First-principles data

Compound, Space group, Case, Functional, Remark, Result, measured
HgSiS, P3m1, -, r2SCAN+rVV10, -, energy at which optical absorption first reaches 10 per micrometre 1.186 eV; R at 589 nm 41.81 %; real part of the complex refractive index at 589 nm 3.357; extinction coefficient at 589 nm 2.023; real part of the complex refractive index at 193 nm 1.643; extinction coefficient at 193 nm 1.913, -
LuGaCl₆, C2, -, DD-r2SCANH, -, energy at which optical absorption first reaches 10 per micrometre 6.960 eV; R at 589 nm 7.225 %; real part of the complex refractive index at 589 nm 1.735; extinction coefficient at 589 nm 0.000; real part of the complex refractive index at 193 nm 2.019; extinction coefficient at 193 nm 0.000, -
K₂PdSe₂, Cmc2₁, -, HSE06, -, energy at which optical absorption first reaches 10 per micrometre 2.708 eV; real part of the complex refractive index at 589 nm 2.686; real part of the complex refractive index at 193 nm 1.485; extinction coefficient at 193 nm 1.231, -
wadsleyite (Mg2SiO4), Imma, at 5 GPa, PBEsol, -, energy at which optical absorption first reaches 10 per micrometre 6.423 eV; R at 589 nm 7.733 %; real part of the complex refractive index at 589 nm 1.770; extinction coefficient at 589 nm 0.000; real part of the complex refractive index at 193 nm 2.046; extinction coefficient at 193 nm 0.153, "Mg2SiO4 (beta, Imma) at ambient pressure: refractive index 1.702 (mean index of birefringent phase)"
SrN₆, P2₁/m, +0.5% axial strain in the [100] direction, HSE06, -, energy at which optical absorption first reaches 10 per micrometre 5.624 eV; R at 589 nm 10.14 %; real part of the complex refractive index at 589 nm 1.934; extinction coefficient at 589 nm 0.000; real part of the complex refractive index at 193 nm 3.252; extinction coefficient at 193 nm 1.503, -
strontium oxide (SrO), P6₃/mmc, "+2% biaxial strain parallel to (11-20), zero out-of-plane strain", HSE06, -, energy at which optical absorption first reaches 10 per micrometre 5.144 eV; R at 589 nm 8.915 %; real part of the complex refractive index at 589 nm 1.851; extinction coefficient at 589 nm 0.000; real part of the complex refractive index at 193 nm 2.243; extinction coefficient at 193 nm 0.417, "unstrained SrO (rock-salt, Fm-3m): refractive index 1.87 (at 589 nm)"
2H-tungsten ditelluride, -, +1.5% axial strain in the [11-20] direction, HSE06, doubtful, energy at which optical absorption first reaches 10 per micrometre 1.685 eV, -
SrPbMgH₆, P3m1, +2.4% [0001]/[1-100] shear strain, TM, -, energy at which optical absorption first reaches 10 per micrometre 3.006 eV; R at 589 nm 24.84 %; real part of the complex refractive index at 589 nm 2.987; extinction coefficient at 589 nm 0.000; real part of the complex refractive index at 193 nm 1.533; extinction coefficient at 193 nm 1.703, -
GeF4, I-43m, at 1 GPa, rev-vdW-DF2, -, energy at which optical absorption first reaches 10 per micrometre 5.649 eV; R at 589 nm 3.740 %; real part of the complex refractive index at 589 nm 1.480; extinction coefficient at 589 nm 0.000; real part of the complex refractive index at 193 nm 1.693; extinction coefficient at 193 nm 0.306, -
AgSbF₄, P4/mmm, -, RS-DDH, -, energy at which optical absorption first reaches 10 per micrometre 6.870 eV; R at 589 nm 6.837 %; real part of the complex refractive index at 589 nm 1.708; extinction coefficient at 589 nm 0.000; real part of the complex refractive index at 193 nm 2.184; extinction coefficient at 193 nm 0.028, -
Zr2HfS2Se4, P3m1, +0.75% biaxial strain in the (0001) plane, PBEsol0, -, energy at which optical absorption first reaches 10 per micrometre 2.685 eV; R at 589 nm 28.21 %; real part of the complex refractive index at 589 nm 3.266; extinction coefficient at 589 nm 0.000; real part of the complex refractive index at 193 nm 2.596; extinction coefficient at 193 nm 1.758, -
PbCO3, Pmmn, -, r2SCAN+rVV10, -, energy at which optical absorption first reaches 10 per micrometre 4.404 eV; R at 589 nm 13.80 %; real part of the complex refractive index at 589 nm 2.182; extinction coefficient at 589 nm 0.000; real part of the complex refractive index at 193 nm 2.390; extinction coefficient at 193 nm 1.334, "PbCO3 (cerussite, Pnma): refractive index 1.986 (single crystal, at 589 nm, mean of the principal indices)"
RbNiO₆I, P312, under 6 GPa pressure, HSE06, -, energy at which optical absorption first reaches 10 per micrometre 3.453 eV; R at 589 nm 12.98 %; real part of the complex refractive index at 589 nm 2.127, -
AgH2OCl, Pmma, "+2% biaxial strain in the (001) plane, other dimensions held", HSE06, -, energy at which optical absorption first reaches 10 per micrometre 5.082 eV; R at 589 nm 7.724 %; real part of the complex refractive index at 589 nm 1.770; extinction coefficient at 589 nm 0.000; real part of the complex refractive index at 193 nm 1.885; extinction coefficient at 193 nm 0.470, -
AgAlGeS₄, I-4, -, PBEsol, -, energy at which optical absorption first reaches 10 per micrometre 2.444 eV; R at 589 nm 25.62 %; real part of the complex refractive index at 589 nm 3.050; extinction coefficient at 589 nm 0.012; real part of the complex refractive index at 193 nm 2.253; extinction coefficient at 193 nm 1.749, -
MgCd₂HgS₄, I-42m, +0.8% axial strain in the [100] direction, revTPSS, -, energy at which optical absorption first reaches 10 per micrometre 2.751 eV; R at 589 nm 20.90 %; real part of the complex refractive index at 589 nm 2.656; extinction coefficient at 589 nm 0.256; real part of the complex refractive index at 193 nm 2.167; extinction coefficient at 193 nm 1.598, -
NiTa2O6, P-421m, -, r²SCAN, -, energy at which optical absorption first reaches 10 per micrometre 3.500 eV; R at 589 nm 17.49 %; real part of the complex refractive index at 589 nm 2.438; extinction coefficient at 589 nm 0.000; real part of the complex refractive index at 193 nm 2.016; extinction coefficient at 193 nm 1.280, -
SrBi₂O₆, P-31m, -, mBJ, -, energy at which optical absorption first reaches 10 per micrometre 3.274 eV; R at 589 nm 11.63 %; real part of the complex refractive index at 589 nm 2.035; extinction coefficient at 589 nm 0.000; real part of the complex refractive index at 193 nm 1.935; extinction coefficient at 193 nm 0.658, -
Cu₂HgGeS₄, Pmn2₁, under 12 GPa pressure, r2SCAN-L, -, energy at which optical absorption first reaches 10 per micrometre 2.313 eV; R at 589 nm 28.83 %; real part of the complex refractive index at 589 nm 3.281; extinction coefficient at 589 nm 0.340; real part of the complex refractive index at 193 nm 2.259; extinction coefficient at 193 nm 1.569, -
Mg₃Zn₃Se₅Te, P3m1, using the Cd₃Zn₃Se₅Te cell parameters, HSE06, -, energy at which optical absorption first reaches 10 per micrometre 3.632 eV; R at 589 nm 17.84 %; real part of the complex refractive index at 589 nm 2.462; extinction coefficient at 589 nm 0.014; real part of the complex refractive index at 193 nm 2.269; extinction coefficient at 193 nm 1.765, -
HfV2WO10, P4, at 10 GPa, SCAN, -, energy at which optical absorption first reaches 10 per micrometre 3.356 eV; R at 589 nm 22.10 %; real part of the complex refractive index at 589 nm 2.772; extinction coefficient at 589 nm 0.076; real part of the complex refractive index at 193 nm 2.000; extinction coefficient at 193 nm 1.127, -
cubic perovskite lead metastannate, Pm-3m, -, HSE06, -, energy at which optical absorption first reaches 10 per micrometre 4.766 eV; R at 589 nm 15.21 %; real part of the complex refractive index at 589 nm 2.278; extinction coefficient at 589 nm 0.000; real part of the complex refractive index at 193 nm 2.096; extinction coefficient at 193 nm 1.601, -
Cs₂TlPO₄, Imm2, -, HSE06, -, energy at which optical absorption first reaches 10 per micrometre 5.035 eV; R at 589 nm 7.266 %; real part of the complex refractive index at 589 nm 1.738; extinction coefficient at 589 nm 0.000; real part of the complex refractive index at 193 nm 2.046; extinction coefficient at 193 nm 0.444, -
Bi₂AlS₄I, C2/m, "biaxial ε_∥ = -1%, (001) plane", r²SCAN, -, energy at which optical absorption first reaches 10 per micrometre 2.675 eV; R at 589 nm 30.86 %; real part of the complex refractive index at 589 nm 3.498; extinction coefficient at 589 nm 0.077; real part of the complex refractive index at 193 nm 1.353; extinction coefficient at 193 nm 1.412, -